First-principles data

r2SCAN with HSE06's shift run on a-Al0.29Hf0.27Sr0.27Si0.17O1.17N0.28 (remark: a learned potential made the glass) finished: calculated band gap energy by the Tauc method = 4.302 eV, n at 633 nm = 1.872
r2SCAN+rVV10 run on a-In11Sn7Se82 (at.%) (remark: a learned potential made the glass; its conductivities tend to be high) finished: k_min(300 K) in the Cahill-Pohl model = 0.28 W/m-K, high-T Cahill-Watson-Pohl minimum thermal conductivity = 0.28 W/m-K, longitudinal wave velocity = 2.33 km/s, shear-wave velocity VS = 1.25 km/s
r2SCAN+rVV10 run on a-Sb53Te47 (at.%) (remark: a learned potential made the glass; this method failed its lab check; its conductivities tend to be low) finished: Allen-Feldman thermal conductivity at 100 K = 0.152 W/m-K, Allen-Feldman thermal conductivity at 150 K = 0.158 W/m-K, Allen-Feldman thermal conductivity at 200 K = 0.161 W/m-K, Allen-Feldman thermal conductivity at 250 K = 0.162 W/m-K, Allen-Feldman thermal conductivity at 400 K = 0.163 W/m-K, Allen-Feldman thermal conductivity at 500 K = 0.163 W/m-K
r2SCAN+rVV10 run on a-SiO2–BaO–ZrO2 (58 mol% SiO2, 26 mol% BaO, 16 mol% ZrO2) (remark: a learned potential made the glass) finished: k_min(300 K) in the Cahill-Pohl model = 0.82 W/m-K, high-T Cahill-Watson-Pohl minimum thermal conductivity = 0.90 W/m-K, longitudinal wave velocity = 4.72 km/s, shear-wave velocity VS = 2.58 km/s
r2SCAN+rVV10 run on a-Nb2O5–Ta2O5–TeO2 (22.2 mol% Nb2O5, 4.4 mol% Ta2O5, 73.4 mol% TeO2) (remark: a learned potential made the glass; this method failed its lab check; its conductivities tend to be low) finished: Allen-Feldman thermal conductivity at 100 K = 0.329 W/m-K, Allen-Feldman thermal conductivity at 150 K = 0.439 W/m-K, Allen-Feldman thermal conductivity at 200 K = 0.515 W/m-K, Allen-Feldman thermal conductivity at 250 K = 0.570 W/m-K, Allen-Feldman thermal conductivity at 400 K = 0.661 W/m-K, Allen-Feldman thermal conductivity at 500 K = 0.691 W/m-K
r2SCAN with HSE06's shift run on a-Ge23S77 (at.%) (remark: a learned potential made the glass; this method failed a lab check: Tauc gap, between like materials) finished: calculated band gap energy by the Tauc method = 2.541 eV
r2SCAN meta-GGA run on Zr68Nb22B10 amorphous alloy (at.%) (remark: a learned potential made the glass) finished: electrical resistivity at 300 K from the Kubo-Greenwood formula = 148 μΩ·cm
r2SCAN+rVV10 run on a-B2O3–SiO2 (38.9 mol% B2O3, 61.1 mol% SiO2) (remark: a learned potential made the glass) finished: ion-clamped dielectric constant = 2.15, static permittivity εs = 3.64